Q: What does PBEsol give for a neutral sulfur monovacancy (V_S) (site 3 of 3) in BeLa3CrS7 in P63 (supercell size: 24 atoms, reference: pure elements) (remark: not the ground state)?
A: The defect formation enthalpy ΔH_f is 2.79 eV.

Q: What does rev-vdW-DF2 give for the (10-10) surface of Ti2NbRu6Al3 in P-3m1 (11.1 Å film)?
A: The workfunction is 4.41 eV.

Q: What does MACE-MPA-0 (machine-learned potential) give for the (11-20) surface plane of SrAgBi in P63mc (9.8 Å thick film)?
A: The E_surf is 0.54 J m⁻².

Task: estimate the r2SCAN result for a neutral arsenic monovacancy (V_As) (site 5 of 7) in In3Al4As7 in Cm (supercell size: 42 atoms, reference: pure elements) (remark: doubtful).
Answer: defect formation enthalpy ΔH_f 2.85 eV

Task: estimate the PBEsol result for Cu4CdHgSi2O8 in Pm.
Answer: ΔH_f -1.27 eV atom⁻¹

Q: What does GLLB-SC give for a freestanding sheet of ZrSnS4 in C2/c (1-layer slab)?
A: The hole effective mass m_h* harmonically averaged over directions is 0.556 m_0.

Task: estimate the PBEsol result for the (11-20) surface plane of Ti4GaGeN2 in P-6m2 (4.5 Å thick film).
Answer: workfunction 3.47 eV

Q: What does LDA give for molybdenum monoboride (MoB) in Pnma?
A: The density of states within about 0.4 eV of the Fermi energy is 0.547 states/eV per atom.